First-principles data

Task: estimate the r²SCAN+rVV10 result for LaNi2Al3 in P6/mmm.
Answer: mass density 5.59 g/cm3, energy above the convex hull of competing phases 61 meV/atom, cohesive energy per atom 4.80 eV per atom and electronic density of states at the Fermi level N(E$_F$) 0.60 per eV per atom

Q: What does r²SCAN give for Mg$_2$P$_2$Pb in Pnma?
A: The mass density is 4.39 g/cm3, the energy above the convex hull of competing phases is 84 meV/atom and the cohesive energy per atom is 3.09 eV per atom.

Task: estimate the r²SCAN result for Ba$_2$Bi$_2$Pt in Imm2.
Answer: mass density 8.21 g/cm3, energy above the convex hull of competing phases 58 meV/atom, cohesive energy per atom 3.78 eV per atom and electronic density of states at the Fermi level N(E$_F$) 0.35 per eV per atom

Q: What does r²SCAN give for ZrCuSiP in P4/nmm?
A: The mass density is 5.83 g/cm3, the energy above the convex hull of competing phases is 18 meV/atom, the cohesive energy per atom is 5.20 eV per atom and the electronic density of states at the Fermi level N(E$_F$) is 0.14 per eV per atom.

Q: What does vdW-DF3-opt2 give for ordered Ba$_{0.125}$Ca$_{0.875}$BrF in P4mm?
A: The mass density is 4.12 g/cm3 and the energy above the convex hull of competing phases is 22 meV/atom.

Task: estimate the r²SCAN+rVV10 result for ordered Zr$_{0.5}$Ti$_{0.5}$Se$_2$ in P2/c.
Answer: mass density 5.27 g/cm3, energy above the convex hull of competing phases 17 meV/atom and cohesive energy per atom 5.04 eV per atom

Task: estimate the r²SCAN+rVV10 result for InSiTe$_3$ in R$\bar{3}$.
Answer: mass density 5.58 g/cm3 and cohesive energy per atom 3.29 eV per atom

Q: What does r²SCAN give for bismuth diselenide in C2/m?
A: The mass density is 6.59 g/cm3, the energy above the convex hull of competing phases is 32 meV/atom and the cohesive energy per atom is 2.77 eV per atom.

Task: estimate the r²SCAN result for L12 HfPt3 in Pm-3m.
Answer: mass density 19.72 g/cm3, cohesive energy per atom 7.00 eV per atom and electronic density of states at the Fermi level N(E$_F$) 0.048 per eV per atom

Q: What does r²SCAN give for LuNaSn in F$\bar{4}$3m?
A: The mass density is 5.74 g/cm3, the energy above the convex hull of competing phases is 179 meV/atom and the cohesive energy per atom is 3.22 eV per atom.

Task: estimate the r²SCAN result for BaLi$_8$ in P$\bar{3}$m1.
Answer: mass density 1.30 g/cm3, energy above the convex hull of competing phases 30 meV/atom, cohesive energy per atom 1.60 eV per atom and electronic density of states at the Fermi level N(E$_F$) 0.58 per eV per atom

Task: estimate the r²SCAN result for CaCuLi$_6$ in P4/mmm.
Answer: mass density 1.44 g/cm3, energy above the convex hull of competing phases 95 meV/atom, cohesive energy per atom 1.86 eV per atom and electronic density of states at the Fermi level N(E$_F$) 0.44 per eV per atom

Q: What does r²SCAN give for Nb2AlC MAX phase in P63/mmc?
A: The mass density is 6.41 g/cm3, the energy above the convex hull of competing phases is 1 meV/atom, the cohesive energy per atom is 6.61 eV per atom and the electronic density of states at the Fermi level N(E$_F$) is 0.39 per eV per atom.
When Nb2AlC (P63/mmc) is measured, the density is 6.44 g/cm³ (ceramic).

Task: estimate the r²SCAN+rVV10 result for AlNaTe$_2$ in Pna2$_1$.
Answer: mass density 4.01 g/cm3, energy above the convex hull of competing phases 18 meV/atom and cohesive energy per atom 3.26 eV per atom

Task: estimate the r²SCAN result for K$_3$Nb$_3$O$_{15}$W$_2$ in Cmm2.
Answer: mass density 5.39 g/cm3, energy above the convex hull of competing phases -2 meV/atom and cohesive energy per atom 6.14 eV per atom

Task: estimate the r²SCAN result for BaLiSn$_3$ in I4mm.
Answer: mass density 5.76 g/cm3, energy above the convex hull of competing phases 27 meV/atom, cohesive energy per atom 3.20 eV per atom and electronic density of states at the Fermi level N(E$_F$) 0.23 per eV per atom

Q: What does r²SCAN give for As$_2$BCuK$_2$ in Cmcm?
A: The mass density is 2.80 g/cm3 and the cohesive energy per atom is 3.15 eV per atom.

Task: estimate the r²SCAN+rVV10 result for TlCuSe in Pnma.
Answer: mass density 8.37 g/cm3, energy above the convex hull of competing phases 16 meV/atom and cohesive energy per atom 3.36 eV per atom

Task: estimate the r²SCAN result for CsGaH$_4$ in P4$_2$/nmc.
Answer: mass density 2.84 g/cm3, energy above the convex hull of competing phases -32 meV/atom and cohesive energy per atom 2.42 eV per atom

Task: estimate the r²SCAN+rVV10 result for Al$_3$CoTe in P4/nmm.
Answer: mass density 4.56 g/cm3, energy above the convex hull of competing phases 132 meV/atom, cohesive energy per atom 4.06 eV per atom and electronic density of states at the Fermi level N(E$_F$) 0.38 per eV per atom

Q: What does r²SCAN+rVV10 give for Tl2ThSn2Te5 in C2/m?
A: The mass density is 7.22 g/cm3, the energy above the convex hull of competing phases is 27 meV/atom and the cohesive energy per atom is 3.69 eV per atom.

Q: What does r²SCAN give for C$_3$SnTh in P$\bar{3}$m1?
A: The mass density is 7.60 g/cm3, the energy above the convex hull of competing phases is 207 meV/atom, the cohesive energy per atom is 6.50 eV per atom and the electronic density of states at the Fermi level N(E$_F$) is 0.36 per eV per atom.

Q: What does r²SCAN give for NaZr2TiN4 in Cmmm?
A: The mass density is 5.64 g/cm3, the energy above the convex hull of competing phases is 37 meV/atom, the cohesive energy per atom is 6.18 eV per atom and the electronic density of states at the Fermi level N(E$_F$) is 0.17 per eV per atom.

Q: What does r²SCAN+rVV10 give for stannous tungstate in I4$_1$/a?
A: The mass density is 7.19 g/cm3, the energy above the convex hull of competing phases is 88 meV/atom and the cohesive energy per atom is 5.86 eV per atom.

Task: estimate the r²SCAN result for AlCoCu$_2$O$_4$ in P2/m.
Answer: mass density 5.85 g/cm3, energy above the convex hull of competing phases -3 meV/atom and cohesive energy per atom 5.13 eV per atom

Q: What does PBEsol give for As$_2$Ba$_4$Ge$_3$Li$_3$ in Pmm2?
A: The mass density is 4.88 g/cm3 and the electronic density of states at the Fermi level N(E$_F$) is 0.29 per eV per atom.

Q: What does PBEsol give for AsNa$_7$Pd$_4$ in P3m1?
A: The mass density is 3.74 g/cm3 and the electronic density of states at the Fermi level N(E$_F$) is 0.48 per eV per atom.

Task: estimate the r²SCAN result for Rb2HfF6 in Fm-3m.
Answer: mass density 4.52 g/cm3, energy above the convex hull of competing phases 51 meV/atom and cohesive energy per atom 5.11 eV per atom

Task: estimate the r²SCAN+rVV10 result for IrP$_3$Si$_3$ in P1.
Answer: mass density 5.28 g/cm3, energy above the convex hull of competing phases 113 meV/atom and cohesive energy per atom 5.09 eV per atom

Q: What does r²SCAN give for InPt$_2$Sb in P$\bar{6}$m2?
A: The mass density is 12.76 g/cm3, the energy above the convex hull of competing phases is -1 meV/atom, the cohesive energy per atom is 4.65 eV per atom and the electronic density of states at the Fermi level N(E$_F$) is 0.36 per eV per atom.

Q: What does r²SCAN give for ordered NaTa$_{0.5}$Nb$_{0.5}$O$_3$ in R$\bar{3}$?
A: The mass density is 5.39 g/cm3, the energy above the convex hull of competing phases is 15 meV/atom and the cohesive energy per atom is 6.16 eV per atom.

Task: estimate the r²SCAN result for lutetium monotelluride in P$\bar{6}$m2.
Answer: mass density 9.03 g/cm3 and electronic density of states at the Fermi level N(E$_F$) 0.377 per eV per atom